{"formula": "Nb1 Rh4 Sc3", "sg": "P4/mmm, no. 123", "xc": "DFT-r2SCAN", "unscreened plasma energy of free electrons [eV]": 4.58, "least unscreened plasma energy over polarisations [eV]": 4.06, "lowest plasmon [eV]": 11.01, "plasmonic quality −ε1/ε2 at 633 nm": 0.34, "sunlight absorbed by an opaque piece [%]": 40, "daylight through a 10 nm film [%]": 35}
{"formula": "Al2 Ca1 Mg3", "sg": "C2/m, no. 12", "xc": "DFT-r2SCAN", "unscreened plasma energy of free electrons [eV]": 4.16, "least unscreened plasma energy over polarisations [eV]": 3.20, "lowest plasmon [eV]": 11.83, "plasmonic quality −ε1/ε2 at 633 nm": 0.63, "sunlight absorbed by an opaque piece [%]": 28, "daylight through a 10 nm film [%]": 17}
{"formula": "Fe1 Mg4 Rh5", "sg": "P4/mmm, no. 123", "xc": "DFT-r2SCAN", "unscreened plasma energy of free electrons [eV]": 5.75, "least unscreened plasma energy over polarisations [eV]": 4.07, "lowest plasmon [eV]": 15.36, "plasmonic quality −ε1/ε2 at 633 nm": 0.25, "sunlight absorbed by an opaque piece [%]": 36, "daylight through a 10 nm film [%]": 27}
{"formula": "Au1 Nb2 Ti1", "sg": "P4mm, no. 99", "xc": "DFT-r2SCAN", "unscreened plasma energy of free electrons [eV]": 4.41, "least unscreened plasma energy over polarisations [eV]": 4.11, "lowest plasmon [eV]": 12.51, "plasmonic quality −ε1/ε2 at 633 nm": 0.20, "sunlight absorbed by an opaque piece [%]": 36, "daylight through a 10 nm film [%]": 20}